Simulation summary

Formula & Symmetry & Method & Remark & Result \\
\hline
TiNbAlC & P$\bar{3}$m1 & r2SCAN & - & free-carrier plasma energy without interband screening 3.25 eV; smallest eigenvalue of the unscreened plasma frequency tensor 1.28 eV; lowest volume plasmon energy E$_p$ 17.90 eV; solar-weighted absorptance of an optically thick sample 48 %; visible light transmission (VLT) through a 10 nm film 30 %; spectral extent of optical hyperbolicity 0.01 eV \\
NiCoS$_4$ & P2$_1$/c & r2SCAN & metallic, and in good metals electrons carry most of the heat & bulk modulus divided by modulus of rigidity 1.48; longitudinal speed of sound 6.52 km s⁻¹; speed of sound (transverse waves) 3.89 km s⁻¹; Debye-averaged speed of sound 4.31 km s⁻¹; Debye temp. 523 K; minimum lattice thermal conductivity κ$_{min}$ 1.3 W m-1 K-1 \\
C14 ZrFe$_2$ & P6$_3$/mmc & r2SCAN & - & ρ × λ (worst axis) 20.2 ×10⁻¹⁶ Ω m²; spin polarization of the current 35 % \\
ScRh2PdB & P4/mmm & r2SCAN & - & elastic tensor component C$_{11}$ 370 GPa; elastic tensor component C$_{12}$ 131 GPa; elastic tensor component C$_{13}$ 107 GPa; elastic tensor component C$_{33}$ 370 GPa; elastic tensor component C$_{44}$ 58.5 GPa; elastic tensor component C$_{66}$ 95.4 GPa \\
Cs2MgMnBr6 & R-3m & r2SCAN+U+rVV10 & - & in-plane (ab) hole effective mass 1.8 m_e \\
Ag$_2$AuZn$_5$ & I4/mmm & r2SCAN & - & spectral extent of optical hyperbolicity 0.00 eV; average interband contribution to Im(ε) in the 800–2500 nm range 14 \\
Cu$_2$AsTeSe$_2$ & Cmc2$_1$ & r2SCAN & - & interband contribution to ε$_2$ at 3 eV 9.9; interband contribution to ε$_2$ at 5 eV 6.2 \\
C15H14BrCuN3O2 & P-1 & r2SCAN+rVV10 shifted to the HSE06 gap & - & long-wavelength refractive index 1.71; high-frequency relative permittivity 2.94; n at 589 nm 1.75; optical anisotropy Δn in the long-wavelength limit 0.241; double refraction for 589 nm light 0.266; Abbe value 29 \\
NiS2 & R-3m & r2SCAN+rVV10 shifted to the HSE06 gap & - & long-wavelength refractive index 4.20; high-frequency relative permittivity 17.7; n at 589 nm 4.19; optical anisotropy Δn in the long-wavelength limit 1.305; double refraction for 589 nm light 0.869; absorption threshold for vertical transitions at α = 1 μm⁻¹ 1.05 eV \\
La5AlGe2 & I4/mcm & r2SCAN & - & n(La 5d) per atom summed over filled states 2.1; occupied La 5d band center relative to the Fermi level -1.45 eV; n(La 4f) per atom summed over filled states 0.1; occupied La 4f band center relative to the Fermi level -1.10 eV; n(Al 3p) per atom summed over filled states 2.3; occupied Al 3p band center relative to the Fermi level -1.10 eV \\
Na2LaPaS4 & P2/m & r2SCAN & - & Pa-site μ$_{spin}$ magnitude (incl. SOC) 1.15 Bohr magnetons \\
Ca$_2$MnPuO$_6$ & R$\bar{3}$ & r2SCAN+U & - & on-site magnetic moment m_Mn 2.89 Bohr magnetons; on-site magnetic moment m_Pu 3.40 Bohr magnetons; on-site magnetic moment m_O -0.05 Bohr magnetons \\